Computed values

Task: estimate the r2SCAN meta-GGA result for rhombohedral InK2CsCl6 [#146] (biaxially strained by -2% in the (0001) plane).
Answer: lattice constant a 7.563 Å, lattice constant c 20.68 Å, density 2.619 g/cm³, mean distance to the nearest neighbour 2.726 Å, shortest distance from K to its first shell of neighbours 3.023 Å and longest distance from K to its first shell of neighbours 3.218 Å

Q: What does DFT-LDA give for orthorhombic Mo2NbCN2 [#38] (remark: doubtful: it includes the strain energy of another functional's geometry)?
A: The formation energy is -1.05 eV per atom.

Task: estimate the GGA-PBEsol result for tetragonal NbYO4 [#88] (uniaxially strained by -0.75% along [001]) (remark: without LO-TO splitting).
Answer: highest zone-center phonon frequency 784 cm⁻¹
In the lab, unstrained NbYO4 (M fergusonite (monoclinic), C2/c) shows a highest zone-centre phonon of 815 cm⁻¹ (powder, Raman-active modes only, Raman spectroscopy).

Q: What does r2SCAN meta-GGA give for tetragonal Al3PSb2 [#119] (biaxially strained by -1% in the (110) plane)?
A: The lattice constant a is 4.202 Å, the lattice constant c is 17.64 Å, the density is 3.792 g/cm³, the mean distance to the nearest neighbour is 2.536 Å, the shortest distance from Al to its first shell of neighbours is 2.443 Å and the longest distance from Al to its first shell of neighbours is 2.630 Å.